Computed values

1. Mg2Pb [P-3m1]: LAK near-Fermi-level density of states (DOS, window half-width ≈ 0.2 eV) 0.338 states/eV per atom